Relaxed structures from a DFT study of C on B's site next to Si on B's site in BN (F-43m)

They can include metastable forms and reference structures, such as a clean host or a free molecule. Learned potentials proposed many of the starting structures, and made any amorphous part.

A periodic cell (B126CN128Si, charge +2), relaxed in HSE06:
256
Lattice="-7.1926 7.1926 7.1926 7.1926 -7.1926 7.1926 7.1926 7.1926 -7.1926" pbc="T T T"
N 6.292 6.293 -4.499
B 5.376 5.394 -3.638
B 5.365 9.007 -3.608
N 6.223 4.424 -2.768
N 2.704 4.506 -2.694
N 4.519 6.334 -2.663
N 6.252 8.067 -2.663
N 4.489 9.894 -2.701
B 5.353 3.55 -1.794
B 1.794 3.596 -1.792
B 9.032 3.554 -1.807
B 3.578 5.39 -1.776
Si 7.205 5.381 -1.811
C 5.356 7.23 -1.799
B 3.578 9.008 -1.822
N 2.692 2.694 -0.896
N 6.289 2.692 -0.898
N 9.903 2.683 -0.9
N 0.896 4.495 -0.898
N 4.486 4.493 -0.896
N 2.693 6.292 -0.896
N 6.19 6.396 -0.881
N 4.51 8.075 -0.936
N 2.702 9.883 -0.905
N 0.9 11.685 -0.901
N 8.157 4.429 -0.826
B 7.191 -0.002 0.001
B 1.791 1.795 0.001
B 5.385 1.786 0.006
B 8.991 1.788 0.001
B 3.579 3.583 0.012
B 7.185 3.555 0.037
B 1.786 5.387 0.007
B 5.334 5.384 0.039
B 3.577 7.174 0.008
B 1.797 8.987 -0.007
B 1.8 12.584 -0.006
N 8.093 -0.898 0.902
N 11.687 -0.897 0.898
N 2.693 0.898 0.9
N 6.291 0.897 0.9
N 9.888 0.899 0.899
N 13.483 0.899 0.898
N 0.893 2.697 0.9
N 4.49 2.695 0.901
N 8.088 2.684 0.912
N -0.902 4.493 0.902
N 2.69 4.491 0.904
N 6.287 4.504 0.891
N 0.897 6.29 0.899
N 4.478 6.292 0.911
N 8.082 6.298 0.891
N 2.704 8.088 0.888
N 0.903 9.884 0.893
N 4.498 9.882 0.888
N -0.898 11.687 0.897
N 0.899 13.484 0.897
B 7.194 -1.795 1.801
B 1.799 -0.002 1.788
B 5.394 -0.003 1.798
B 8.987 0.003 1.799
B 12.579 0.006 1.783
B -0.007 1.805 1.789
B 3.591 1.794 1.802
B 7.187 1.789 1.807
B 10.78 1.805 1.79
B 1.789 3.593 1.803
B 5.382 3.59 1.806
B 8.989 3.597 1.805
B -0.004 5.392 1.801
B 3.579 5.386 1.814
B 7.187 5.398 1.806
B -1.796 7.191 1.798
B 1.796 7.185 1.797
B 5.391 7.195 1.813
B 0.003 8.977 1.784
B 3.6 8.985 1.795
B 1.808 10.778 1.784
B 0.005 12.581 1.781
N 8.095 -2.693 2.701
N 11.675 -2.687 2.693
N 2.712 -0.901 2.681
N 6.293 -0.9 2.698
N 9.896 -0.894 2.706
N 0.887 0.911 2.693
N 4.496 0.899 2.697
N 8.088 0.897 2.7
N 11.682 0.904 2.695
N -0.905 2.69 2.706
N 2.692 2.696 2.7
N 6.29 2.699 2.696
N 9.886 2.7 2.696
N -2.697 4.497 2.7
N 0.893 4.491 2.701
N 4.49 4.494 2.699
N 8.087 4.499 2.693
N -0.9 6.293 2.698
N 2.692 6.29 2.7
N 6.291 6.295 2.696
N 0.902 8.087 2.692
N 4.495 8.09 2.697
N -0.899 9.873 2.681
N 2.702 9.884 2.69
N 0.903 11.683 2.689
B 7.194 -3.592 3.601
B 10.78 -3.598 3.597
B 1.844 -1.808 3.551
B 5.398 -1.8 3.595
B 8.987 -1.793 3.599
B -0.001 0.017 3.555
B 3.608 0.002 3.592
B 7.189 -0.001 3.598
B 10.771 0.028 3.584
B 1.799 1.805 3.597
B 5.393 1.799 3.598
B 8.979 1.804 3.591
B -0.006 3.598 3.599
B 3.593 3.595 3.601
B 7.187 3.599 3.597
B -1.799 5.397 3.598
B 1.792 5.391 3.601
B 5.391 5.393 3.601
B -3.599 7.193 3.598
B 0.001 7.188 3.595
B 3.595 7.188 3.598
B -1.801 8.977 3.592
B 1.806 8.978 3.587
B 0.008 10.742 3.551
N 0.969 -0.83 4.425
N 8.093 -4.492 4.498
N 2.702 -2.701 4.491
N 6.294 -2.697 4.496
N 4.496 -0.9 4.494
N 8.091 -0.899 4.497
N 2.711 0.914 4.496
N 6.292 0.9 4.495
N 9.884 0.904 4.492
N 0.887 2.689 4.499
N 4.497 2.701 4.497
N 8.088 2.699 4.493
N -0.901 4.495 4.497
N 2.692 4.492 4.498
N 6.292 4.497 4.495
N -2.699 6.294 4.495
N 0.897 6.292 4.496
N 4.494 6.292 4.495
N 8.089 6.293 4.495
N -0.9 8.09 4.494
N 2.699 8.088 4.493
N -2.713 9.874 4.496
N 0.901 9.884 4.491
B 7.192 -5.394 5.395
B 5.397 -3.598 5.393
B 3.608 -1.799 5.393
B 7.189 -1.799 5.396
B 1.844 0.04 5.398
B 5.397 0.001 5.395
B 8.979 0.001 5.393
B 0.004 1.815 5.416
B 3.608 1.81 5.397
B 7.189 1.799 5.393
B -1.8 3.607 5.393
B 1.797 3.599 5.4
B 5.396 3.599 5.395
B 8.987 3.598 5.389
B -3.598 5.397 5.393
B -0.001 5.396 5.396
B 3.595 5.394 5.395
B 7.192 5.394 5.393
B -1.8 7.189 5.395
B 1.798 7.189 5.393
B 5.396 7.19 5.393
B -3.609 8.978 5.397
B -0.001 8.977 5.393
B 3.606 8.979 5.391
N 8.089 -6.295 6.294
N 6.292 -4.496 6.293
N 4.495 -2.698 6.293
N 2.701 -0.896 6.294
N 6.293 -0.901 6.293
N 0.901 0.907 6.297
N 4.497 0.902 6.295
N 8.091 0.897 6.291
N -0.898 2.7 6.296
N 2.699 2.701 6.296
N 6.294 2.698 6.293
N -2.697 4.495 6.291
N 0.898 4.497 6.295
N 4.495 4.497 6.294
N -4.497 6.292 6.293
N -0.899 6.293 6.293
N 2.696 6.294 6.293
N 6.294 6.292 6.293
N -2.701 8.088 6.295
N 0.898 8.09 6.293
N 4.498 8.088 6.292
B 5.393 -5.395 7.188
B 3.605 -3.598 7.193
B 7.188 -3.597 7.193
B 1.838 -1.792 7.23
B 5.395 -1.798 7.194
B 3.607 0.008 7.199
B 7.19 -0.004 7.191
B 0.009 0.059 7.232
B -1.781 1.816 7.201
B 1.81 1.814 7.204
B 5.397 1.799 7.192
B -3.594 3.596 7.185
B 0.006 3.607 7.199
B 3.598 3.602 7.194
B 7.195 3.593 7.186
B -1.796 5.396 7.191
B 1.798 5.398 7.193
B 5.394 5.395 7.188
B -3.599 7.188 7.192
B 3.595 7.193 7.188
B 7.191 7.191 7.188
N 4.494 -4.495 8.092
N 2.709 -2.695 8.105
N 4.496 -0.898 8.093
N -0.899 0.915 8.104
N 2.699 0.904 8.094
N 6.294 0.895 8.087
N 0.902 2.703 8.096
N 4.495 2.7 8.093
N -4.491 4.49 8.085
N -0.897 4.496 8.092
N 2.696 4.5 8.092
N -2.694 6.291 8.087
B 5.39 -3.594 8.991
B 3.604 -1.794 8.999
B 1.803 0.011 8.999
B 0.007 1.814 9.007
B 3.599 1.802 8.995
B -1.791 3.597 8.99
B 1.8 3.604 8.995
B 5.395 3.594 8.981
B -3.584 5.39 8.977
B 3.588 5.4 8.982
N 2.694 -0.897 9.889
N 0.899 0.903 9.892
N 4.494 0.897 9.889
N -0.897 2.701 9.893
N 2.697 2.701 9.893
N -2.694 4.491 9.885
B 3.589 -3.586 10.784
B 1.795 -1.794 10.789
B 0 0.002 10.793
B -1.795 1.798 10.791
B 1.798 1.8 10.794
B -3.585 3.587 10.78
N 2.694 -2.695 11.685
N -0.898 0.899 11.688
N 2.692 0.896 11.689
N -2.695 2.694 11.686
B 1.794 -0.003 12.587

A periodic cell (B126CN128Si), relaxed in r2SCAN:
256
Lattice="-7.2192 7.2192 7.2192 7.2192 -7.2192 7.2192 7.2192 7.2192 -7.2192" pbc="T T T"
B 7.214 5.429 -5.429
N 8.14 4.539 -4.539
N 6.312 6.326 -4.512
N 4.517 8.125 -4.503
B 5.373 5.47 -3.609
Si 7.124 3.508 -3.508
N 4.473 2.719 -2.719
N 4.484 6.345 -2.703
N 8.287 2.629 -2.629
N 6.219 4.641 -2.631
C 6.887 2.196 -2.197
B 3.594 1.807 -1.807
B 10.845 1.793 -1.793
B 5.338 3.659 -1.78
B 3.583 5.432 -1.8
B 7.21 5.463 -1.772
B 5.406 7.235 -1.799
B 3.606 9.029 -1.806
B 9.089 3.59 -1.749
N 0.901 0.902 -0.902
N 4.514 0.906 -0.906
N 11.743 0.896 -0.896
N 2.699 2.707 -0.899
N 6.293 2.739 -0.947
N 9.964 2.697 -0.87
N 0.9 4.513 -0.901
N 4.469 4.535 -0.884
N 8.126 4.508 -0.904
N 2.695 6.326 -0.899
N 6.312 6.34 -0.88
N 4.508 8.128 -0.899
N 2.707 9.928 -0.903
N 0.903 11.73 -0.903
N 8.216 0.812 -0.812
B 3.611 0 0
B 7.272 0.01 -0.011
B 10.834 -0.009 0.009
B 1.801 1.804 0.002
B 5.429 1.788 -0.011
B 9.022 1.752 -0.003
B -0.001 3.611 0.003
B 3.594 3.613 0.01
B 7.235 3.599 -0.008
B 1.799 5.415 0.003
B 5.404 5.422 0.011
B 3.606 7.223 0.002
B 1.807 9.022 -0.006
N 0.901 -0.898 0.898
N 4.514 -0.901 0.9
N 8.128 -0.928 0.928
N 11.739 -0.907 0.907
N -0.9 0.903 0.904
N 2.708 0.902 0.902
N 6.325 0.904 0.896
N 9.956 0.894 0.932
N 0.901 2.708 0.905
N 4.519 2.707 0.89
N 8.122 2.7 0.896
N -0.901 4.515 0.907
N 2.699 4.512 0.909
N 6.315 4.504 0.89
N 0.901 6.317 0.904
N 4.508 6.32 0.907
N 8.12 6.315 0.902
N 2.708 8.123 0.904
N 0.902 9.921 0.897
B 3.616 -1.804 1.804
B 7.226 -1.809 1.808
B 10.823 -1.803 1.803
B 1.806 0.002 1.805
B 5.424 0.003 1.798
B 9.03 -0.007 1.807
B 12.632 0.006 1.804
B -0.001 1.807 1.807
B 3.614 1.804 1.801
B 7.221 1.803 1.795
B 10.836 1.799 1.812
B -1.801 3.61 1.81
B 1.8 3.612 1.81
B 5.416 3.605 1.801
B 9.022 3.601 1.799
B 0 5.418 1.81
B 3.607 5.413 1.81
B 7.219 5.409 1.801
B 1.81 7.214 1.805
B 5.416 7.22 1.808
B -0.009 8.991 1.756
B 3.618 9.021 1.805
B 1.818 10.823 1.796
N -1 9.849 2.578
N 4.515 -2.707 2.707
N 8.119 -2.714 2.713
N 11.723 -2.704 2.704
N 2.712 -0.9 2.709
N 6.317 -0.902 2.707
N 9.926 -0.904 2.714
N 0.903 0.903 2.708
N 4.514 0.904 2.704
N 8.121 0.903 2.706
N -0.9 2.709 2.711
N 2.708 2.707 2.705
N 6.316 2.707 2.705
N 9.927 2.708 2.708
N -2.706 4.515 2.71
N 0.9 4.515 2.711
N 4.513 4.509 2.704
N 8.119 4.508 2.704
N -0.904 6.329 2.715
N 2.709 6.315 2.71
N 6.318 6.312 2.704
N 0.907 8.123 2.711
N 4.518 8.118 2.708
N 2.717 9.919 2.712
B 3.622 -3.613 3.613
B 7.219 -3.611 3.611
B 10.804 -3.604 3.604
B 1.818 -1.796 3.616
B 5.418 -1.803 3.607
B 9.018 -1.803 3.609
B -0.001 0.008 3.611
B 3.615 0.003 3.607
B 7.219 0.002 3.605
B 10.815 0.014 3.612
B -1.805 1.808 3.612
B 1.805 1.807 3.608
B 5.415 1.806 3.606
B 9.02 1.808 3.606
B -0.001 3.613 3.612
B 3.609 3.61 3.608
B 7.218 3.607 3.606
B -1.803 5.418 3.614
B 1.803 5.42 3.618
B 5.418 5.409 3.609
B 9.02 5.409 3.607
B 0.016 7.227 3.62
B 3.625 7.204 3.62
B 7.218 7.216 3.608
B -1.881 8.999 3.56
B 1.87 8.968 3.629
N 4.521 -4.515 4.514
N 8.119 -4.514 4.514
N 2.717 -2.713 4.519
N 6.318 -2.708 4.511
N 9.914 -2.701 4.513
N 0.902 -0.897 4.517
N 4.514 -0.902 4.51
N 8.118 -0.9 4.511
N -0.903 0.906 4.515
N 2.707 0.903 4.51
N 6.316 0.903 4.51
N 9.918 0.911 4.512
N -2.708 2.71 4.513
N 0.901 2.708 4.51
N 4.511 2.706 4.509
N 8.12 2.709 4.511
N -4.511 4.514 4.512
N -0.903 4.514 4.512
N 2.708 4.511 4.511
N 6.319 4.508 4.51
N -2.7 6.329 4.512
N 0.902 6.323 4.519
N 4.525 6.305 4.512
N 8.12 6.314 4.511
N 2.745 8.089 4.522
N -0.926 8.166 4.48
B 7.219 -5.415 5.415
B 5.419 -3.611 5.416
B 9.017 -3.609 5.416
B 3.618 -1.805 5.417
B 7.218 -1.806 5.411
B 1.807 0.005 5.416
B 5.415 -0.001 5.409
B 9.017 0.006 5.412
B -0.001 1.809 5.414
B 3.606 1.806 5.409
B 7.218 1.805 5.41
B -1.804 3.613 5.413
B 1.801 3.613 5.411
B 5.415 3.607 5.411
B 9.024 3.611 5.412
B -3.606 5.418 5.415
B 0.002 5.424 5.416
B 3.616 5.407 5.42
B 7.219 5.412 5.412
B -1.79 7.229 5.431
B 5.419 7.215 5.415
B 1.803 7.222 5.467
N 6.319 -4.512 6.319
N 4.518 -2.709 6.32
N 2.708 -0.904 6.315
N 6.317 -0.907 6.311
N 0.9 0.905 6.316
N 4.508 0.899 6.31
N 8.119 0.903 6.314
N -0.903 2.709 6.316
N 2.699 2.707 6.308
N 6.316 2.703 6.313
N -2.705 4.515 6.315
N 0.902 4.513 6.316
N 4.517 4.503 6.313
N -4.511 6.317 6.317
N -0.894 6.323 6.315
N 2.736 6.287 6.325
N 6.319 6.315 6.316
B 7.218 -7.217 7.216
B 5.419 -5.416 7.223
B 3.625 -3.62 7.234
B 1.81 -1.806 7.224
B 5.416 -1.808 7.218
B -0.002 0.012 7.23
B 3.606 -0.002 7.215
B 7.217 -0.011 7.207
B -1.804 1.81 7.22
B 1.797 1.807 7.213
B 5.406 1.798 7.203
B -3.605 3.611 7.216
B 0 3.614 7.217
B 3.596 3.607 7.205
B 7.218 3.608 7.211
B -5.413 5.414 7.217
B -1.796 5.421 7.216
B 1.811 5.412 7.226
B 5.413 5.415 7.213
N 4.525 -4.512 8.133
N 2.709 -2.71 8.123
N 4.508 -0.908 8.118
N -0.903 0.908 8.126
N 2.695 0.899 8.112
N 6.312 0.88 8.098
N -2.705 2.709 8.121
N 0.899 2.708 8.119
N 4.484 2.703 8.093
N -4.507 4.509 8.119
N -0.902 4.512 8.121
N 2.707 4.505 8.123
N 6.312 4.512 8.112
B 3.607 -1.81 9.025
B 1.799 -0.004 9.023
B 5.404 -0.011 9.016
B -0.002 1.808 9.025
B 3.583 1.8 9.006
B -1.801 3.612 9.022
B 1.799 3.609 9.022
B 5.373 3.609 8.968
N 2.699 -0.91 9.926
N 0.9 0.901 9.925
N 4.469 0.884 9.904
N -0.901 2.708 9.927
N 2.695 2.706 9.92
B 3.609 -3.609 10.828
B 3.594 -0.01 10.826
B -1.801 1.803 10.829
B 1.798 1.803 10.828
N -0.9 0.9 11.731
N 2.699 0.899 11.731
B 1.801 -0.002 12.634

A periodic cell (B126CN128Si), relaxed in HSE06:
256
Lattice="-7.1926 7.1926 7.1926 7.1926 -7.1926 7.1926 7.1926 7.1926 -7.1926" pbc="T T T"
B 7.216 5.346 -5.32
B 5.346 7.216 -5.32
N 4.491 4.491 -4.487
N 8.109 4.472 -4.452
N 6.281 6.281 -4.457
N 4.472 8.11 -4.452
B 3.593 3.593 -3.59
B 7.196 3.578 -3.57
B 5.387 5.388 -3.572
B 3.578 7.196 -3.57
B 7.19 7.19 -3.581
N 4.501 2.698 -2.697
N 8.094 2.687 -2.684
N 2.698 4.502 -2.697
N 6.294 4.489 -2.685
N 4.488 6.294 -2.685
N 2.687 8.095 -2.684
B 3.598 1.804 -1.803
B 7.189 1.792 -1.791
B 10.789 1.802 -1.803
B 1.804 3.598 -1.803
B 5.393 3.594 -1.792
B 8.993 3.595 -1.792
B 3.593 5.394 -1.792
B 7.193 5.393 -1.791
B 1.791 7.19 -1.791
B 5.393 7.194 -1.791
B 3.594 8.993 -1.792
B 1.802 10.789 -1.803
N 4.493 0.898 -0.899
N 8.088 0.898 -0.896
N 2.722 2.722 -0.905
N 6.292 2.694 -0.895
N 9.891 2.696 -0.897
N 0.897 4.493 -0.899
N 4.501 4.501 -0.896
N 8.092 4.494 -0.896
N 2.694 6.292 -0.895
N 6.294 6.295 -0.896
N 0.898 8.089 -0.896
N 4.493 8.093 -0.896
N 2.696 9.891 -0.897
B 1.789 1.789 -0.051
B 3.586 0.001 -0.002
B 7.187 -0.001 0.001
B 10.739 0.033 0.008
B 5.389 1.795 0.001
B 8.978 1.809 0.003
B 0.001 3.587 -0.002
B 3.6 3.6 -0.006
B 7.188 3.597 0.002
B 1.795 5.389 0.001
B 5.395 5.395 0.001
B -0.001 7.188 0.001
B 3.597 7.188 0.002
B 1.808 8.978 0.003
B 0.033 10.74 0.008
N 4.492 -0.899 0.9
N 8.087 -0.896 0.9
N 2.69 0.898 0.891
N 6.29 0.898 0.9
N 9.865 0.921 0.905
N 13.455 0.851 0.921
N 0.897 2.69 0.891
N 4.494 2.696 0.899
N 8.085 2.702 0.9
N 11.695 2.684 0.901
N -0.899 4.492 0.9
N 2.696 4.494 0.899
N 6.292 4.496 0.899
N 0.897 6.291 0.9
N 4.495 6.292 0.899
N -0.896 8.088 0.9
N 2.701 8.085 0.9
N 0.921 9.866 0.905
N 2.684 11.696 0.901
N 0.851 13.455 0.921
N 11.556 -0.821 0.999
N -0.822 11.556 0.999
B 3.591 -1.795 1.797
B 7.188 -1.796 1.798
B 10.732 -1.799 1.841
B 1.786 0.015 1.783
B 5.389 -0.002 1.798
B 8.974 0.006 1.807
B 0.015 1.786 1.783
B 3.588 1.795 1.789
B 7.186 1.799 1.798
B 10.78 1.807 1.809
B -1.795 3.591 1.797
B 1.794 3.589 1.789
B 5.391 3.594 1.795
B 8.989 3.599 1.797
B -0.002 5.39 1.798
B 3.594 5.392 1.795
B 7.193 5.395 1.795
B -1.796 7.189 1.798
B 1.799 7.187 1.798
B 5.395 7.193 1.795
B 0.005 8.975 1.807
B 3.598 8.989 1.797
B -1.799 10.732 1.841
B 1.807 10.78 1.809
N 4.491 -2.695 2.696
N 8.087 -2.689 2.692
N 2.684 -0.9 2.69
N 6.29 -0.899 2.698
N 9.86 -0.895 2.726
N 0.894 0.894 2.695
N 4.491 0.897 2.695
N 8.084 0.902 2.702
N -0.9 2.684 2.69
N 2.694 2.695 2.695
N 6.291 2.697 2.696
N 9.885 2.702 2.701
N -2.695 4.491 2.696
N 0.897 4.491 2.695
N 4.495 4.495 2.696
N 8.094 4.496 2.692
N -0.899 6.29 2.698
N 2.697 6.291 2.696
N 6.295 6.296 2.69
N -2.689 8.087 2.692
N 0.902 8.084 2.702
N 4.496 8.094 2.692
N -0.895 9.86 2.726
N 2.702 9.886 2.701
B 3.6 -3.596 3.599
B 7.196 -3.589 3.589
B 1.806 -1.802 3.612
B 5.392 -1.799 3.597
B 8.975 -1.797 3.61
B 3.591 0 3.592
B 7.186 -0.002 3.6
B -1.802 1.807 3.612
B 1.797 1.797 3.594
B 5.391 1.794 3.592
B 8.986 1.8 3.6
B -3.596 3.6 3.599
B -0.001 3.591 3.592
B 3.595 3.595 3.591
B 7.195 3.596 3.589
B -1.8 5.392 3.597
B 1.794 5.392 3.592
B 5.397 5.398 3.586
B -3.589 7.197 3.589
B -0.002 7.187 3.6
B 3.596 7.195 3.589
B -1.797 8.975 3.61
B 1.8 8.986 3.6
N 4.497 -4.494 4.493
N 8.099 -4.467 4.467
N 2.703 -2.698 4.504
N 6.291 -2.697 4.495
N 0.901 -0.9 4.503
N 4.491 -0.9 4.494
N 8.081 -0.9 4.504
N -0.9 0.901 4.503
N 2.695 0.898 4.495
N 6.29 0.898 4.496
N -2.699 2.703 4.504
N 0.898 2.696 4.495
N 4.497 2.694 4.491
N 8.089 2.698 4.496
N -4.495 4.497 4.493
N -0.9 4.492 4.494
N 2.693 4.497 4.491
N 6.3 4.501 4.488
N -2.697 6.291 4.495
N 0.897 6.29 4.496
N 4.501 6.3 4.488
N -4.467 8.099 4.467
N -0.9 8.082 4.504
N 2.698 8.09 4.496
B 7.249 5.413 5.333
B 5.413 7.249 5.333
B 7.243 -5.396 5.395
B 5.402 -3.603 5.396
B 3.6 -1.801 5.399
B 7.188 -1.803 5.399
B 1.799 -0.001 5.398
B 5.392 -0.003 5.394
B -0.001 1.799 5.398
B 3.595 1.795 5.394
B 7.193 1.792 5.392
B -1.801 3.601 5.399
B 1.795 3.596 5.394
B 5.399 3.586 5.382
B -3.603 5.402 5.396
B -0.003 5.393 5.394
B 3.586 5.4 5.382
B -1.803 7.188 5.399
B 1.792 7.194 5.392
N 6.376 6.376 6.136
N 6.3 -4.502 6.293
N 4.499 -2.701 6.296
N 2.699 -0.9 6.295
N 6.291 -0.901 6.295
N 0.898 0.899 6.295
N 4.495 0.898 6.293
N -0.901 2.699 6.295
N 2.691 2.691 6.295
N 6.297 2.691 6.295
N -2.702 4.499 6.296
N 0.897 4.495 6.293
N 4.465 4.465 6.274
N 8.089 4.498 6.29
N -4.503 6.3 6.293
N -0.901 6.291 6.295
N 2.691 6.298 6.295
N 4.498 8.09 6.29
B 5.405 -5.404 7.178
B 3.601 -3.601 7.193
B 1.8 -1.8 7.194
B 5.396 -1.802 7.194
B 0 0 7.194
B 3.597 -0.003 7.194
B -1.8 1.8 7.194
B 1.794 1.795 7.194
B 5.395 1.79 7.194
B -3.601 3.602 7.193
B -0.003 3.598 7.194
B 3.58 3.58 7.199
B -5.405 5.405 7.178
B -1.803 5.396 7.194
B 1.789 5.395 7.194
Si 5.492 5.492 7.288
C 6.802 6.803 7.523
N 2.701 -2.702 8.091
N 0.9 -0.9 8.09
N 4.499 -0.902 8.09
N -0.9 0.901 8.09
N 2.698 0.897 8.089
N -2.702 2.701 8.091
N 0.897 2.698 8.089
N 4.494 2.687 8.096
N -0.902 4.499 8.09
N 2.686 4.494 8.096
B 3.601 -1.8 8.987
B 1.801 0 8.987
B 0 1.802 8.987
B 3.594 1.791 8.993
B -1.8 3.601 8.987
B 1.791 3.595 8.993
N 2.708 -0.9 9.877
N 0.905 0.905 9.878
N -0.9 2.708 9.877
N 2.701 2.701 9.883
B 1.813 -1.789 10.774
B 0.011 0.011 10.774
B -1.79 1.813 10.774
B 1.806 1.806 10.784
N 0.931 -0.89 11.651
N -0.89 0.931 11.651
B 1.796 0.051 12.587
N 0.988 0.988 13.393
